* Fe (space group Im-3m, #229), cleavage along a (100) plane doped with Al at Fe sites, Al coverage 3.22 atoms nm⁻² or 1 per 4 primitive 1×1 cells, no net cell charge, cleavage through a 1.39 Å interlayer gap: GGA-PBEsol rigid separation energy (rigidly separated, far apart) 5.752 J/m²
* CoSi<sub>2</sub> (space group Fm-3m, #225), (210) cleavage, cubic fluorite, opposite faces terminated by Co and Si respectively, layer spacing 0.59 Å at the cleavage plane: r²SCAN (remark: r2SCAN probably overstates the clean faces' magnetism) rigid separation energy (at a rigid opening of 0.15 Å) 0.145 J/m², rigid separation energy (at a rigid opening of 0.3 Å) 0.488 J/m², rigid separation energy (at a rigid opening of 0.45 Å) 0.925 J/m², rigid separation energy (at a rigid opening of 0.52 Å) 1.139 J/m², rigid separation energy (at a rigid opening of 0.6 Å) 1.385 J/m², rigid separation energy (at a rigid opening of 0.8 Å) 1.974 J/m²
* GaN (space group P6<sub>3</sub>mc, #186), cleavage along a (10-10) plane doped with Al at Ga sites, B4 structure, planar density of aluminum atoms 1.51/nm², equivalent to 1 in 4 primitive cells of the plane, zero net cell charge, atomic layers 1.84 Å apart at the cleavage plane, each half ending in Ga and N: r²SCAN rigid separation energy (at a rigid opening of 0.25 Å) 0.495 J/m², rigid separation energy (at a rigid opening of 0.45 Å) 1.216 J/m², rigid separation energy (at a rigid opening of 0.65 Å) 1.953 J/m², rigid separation energy (at a rigid opening of 0.9 Å) 2.766 J/m², rigid separation energy (at a rigid opening of 1.4 Å) 3.859 J/m², rigid separation energy (at a rigid opening of 2.2 Å) 4.576 J/m²
* Cu (space group Fm-3m, #225), (100) cleavage with B occupying interstitial sites on the fracture plane, B coverage 3.92 atoms nm⁻² or 1 per 4 primitive 1×1 cells, no net cell charge, cleavage through a 1.79 Å interlayer gap: r²SCAN rigid separation energy (at a rigid opening of 0.25 Å) 0.288 J/m², rigid separation energy (at a rigid opening of 0.45 Å) 0.708 J/m², rigid separation energy (at a rigid opening of 0.5 Å) 0.819 J/m², rigid separation energy (at a rigid opening of 0.65 Å) 1.149 J/m², rigid separation energy (at a rigid opening of 0.9 Å) 1.643 J/m², rigid separation energy (at a rigid opening of 1.4 Å) 2.335 J/m²